Crystal	Symmetry	Method	Result
KSrHgSb	P-43m, No. 215	PET-OMat-S+D3(BJ) (machine-learned potential)	arithmetic mean of the Voigt and Reuss shear moduli 20.13 GPa; VRH-averaged elastic modulus E 47.65 GPa; elastic stiffness constant C11 52.68 GPa; elastic stiffness constant C12 11.33 GPa; elastic stiffness constant C44 19.77 GPa; Hill-averaged Poisson ratio 0.184
ZnHg4S4Se	P1, No. 1	Stillinger-Weber (force field)	arithmetic mean of the Voigt and Reuss shear moduli 24.38 GPa; VRH-averaged elastic modulus E 65.31 GPa; Hill-averaged Poisson ratio 0.339; polycrystalline longitudinal elastic wave velocity v_l 3.717 km/s; polycrystalline transverse sound velocity 1.833 km/s; Debye temperature (elastic) 210.7 K
MgPdNiIn	F-43m	PET-OMat-S (machine-learned potential)	arithmetic mean of the Voigt and Reuss shear moduli 27.66 GPa; VRH-averaged elastic modulus E 76.37 GPa; elastic stiffness constant C11 115.9 GPa; elastic stiffness constant C12 101.6 GPa; elastic stiffness constant C44 62.08 GPa; Hill-averaged Poisson ratio 0.380
Sc4RuCo3	P4/mmm, No. 123	SevenNet-l3i5 (machine-learned potential)	arithmetic mean of the Voigt and Reuss shear moduli 30.58 GPa; VRH-averaged elastic modulus E 84.96 GPa; elastic stiffness constant C11 201.5 GPa; elastic stiffness constant C12 95.57 GPa; elastic stiffness constant C13 91.79 GPa; elastic stiffness constant C33 190.4 GPa
Na2LuScTe4	P2/m, No. 10	PET-OMat-S (machine-learned potential)	arithmetic mean of the Voigt and Reuss shear moduli 18.04 GPa; VRH-averaged elastic modulus E 45.41 GPa; Hill-averaged Poisson ratio 0.259; polycrystalline longitudinal elastic wave velocity v_l 3.229 km/s; polycrystalline transverse sound velocity 1.843 km/s; Debye temperature (elastic) 195.5 K
MgErIr4	F-43m	MACE-MPA-0 (machine-learned potential)	arithmetic mean of the Voigt and Reuss shear moduli 61.81 GPa; VRH-averaged elastic modulus E 168.4 GPa; elastic stiffness constant C11 266.3 GPa; elastic stiffness constant C12 172.7 GPa; elastic stiffness constant C44 74.47 GPa; Hill-averaged Poisson ratio 0.362
ScHfBi	P4/nmm, No. 129	PET-OMAD-S (machine-learned potential)	arithmetic mean of the Voigt and Reuss shear moduli 32.33 GPa; VRH-averaged elastic modulus E 85.36 GPa; elastic stiffness constant C11 102.9 GPa; elastic stiffness constant C12 75.52 GPa; elastic stiffness constant C13 49.77 GPa; elastic stiffness constant C33 159.0 GPa
ZrTa4	Fmmm, No. 69	EAM (force field)	arithmetic mean of the Voigt and Reuss shear moduli 61.22 GPa; VRH-averaged elastic modulus E 164.3 GPa; Hill-averaged Poisson ratio 0.342; polycrystalline longitudinal elastic wave velocity v_l 4.215 km/s; polycrystalline transverse sound velocity 2.066 km/s; Debye temperature (elastic) 259.5 K
HgZn6Se7	R3m, No. 160	Stillinger-Weber (force field)	arithmetic mean of the Voigt and Reuss shear moduli 25.81 GPa; VRH-averaged elastic modulus E 67.96 GPa; elastic stiffness constant C11 102.3 GPa; elastic stiffness constant C12 45.88 GPa; elastic stiffness constant C13 40.90 GPa; elastic stiffness constant C33 96.77 GPa
MgCu2SnTe4	Amm2, No. 38	SevenNet-l3i5 (machine-learned potential)	arithmetic mean of the Voigt and Reuss shear moduli 12.43 GPa; VRH-averaged elastic modulus E 33.79 GPa; Hill-averaged Poisson ratio 0.359; polycrystalline longitudinal elastic wave velocity v_l 3.299 km/s; polycrystalline transverse sound velocity 1.545 km/s; Debye temperature (elastic) 164.6 K
Y2TaP3O	Immm	SevenNet-0 (machine-learned potential)	arithmetic mean of the Voigt and Reuss shear moduli 36.08 GPa; VRH-averaged elastic modulus E 97.33 GPa; Hill-averaged Poisson ratio 0.349; polycrystalline longitudinal elastic wave velocity v_l 5.325 km/s; polycrystalline transverse sound velocity 2.567 km/s; Debye temperature (elastic) 315.1 K
BaCa3S4	P4/mmm, No. 123	PBEsol	arithmetic mean of the Voigt and Reuss shear moduli 34.23 GPa; VRH-averaged elastic modulus E 85.13 GPa; elastic stiffness constant C11 97.23 GPa; elastic stiffness constant C12 46.98 GPa; elastic stiffness constant C13 20.95 GPa
RaO	P63mc, No. 186	PET-MAD-S 1.6 (machine-learned potential)	arithmetic mean of the Voigt and Reuss shear moduli 3.25 GPa; VRH-averaged elastic modulus E 9.50 GPa; ΔE relative to the B1 phase -35.70 meV per atom; Hill-averaged Poisson ratio 0.463; polycrystalline longitudinal elastic wave velocity v_l 2.585 km/s; polycrystalline transverse sound velocity 0.678 km/s
BaMoSbO6	P312	PET-OMat-S (machine-learned potential)	arithmetic mean of the Voigt and Reuss shear moduli 31.22 GPa; VRH-averaged elastic modulus E 83.38 GPa; elastic stiffness constant C11 173.2 GPa; elastic stiffness constant C12 107.2 GPa; elastic stiffness constant C13 42.36 GPa; elastic stiffness constant C33 95.85 GPa
Hf2Pd2GaBi	P-4m2, No. 115	r²SCAN	arithmetic mean of the Voigt and Reuss shear moduli 54.73 GPa; VRH-averaged elastic modulus E 144.1 GPa; elastic stiffness constant C11 212.1 GPa; elastic stiffness constant C12 76.00 GPa; elastic stiffness constant C13 102.6 GPa
zircon-type LuVO4	I41/amd, No. 141	PBEsol	arithmetic mean of the Voigt and Reuss shear moduli 54.87 GPa; VRH-averaged elastic modulus E 146.4 GPa; elastic stiffness constant C11 268.3 GPa; elastic stiffness constant C12 56.01 GPa; elastic stiffness constant C13 92.80 GPa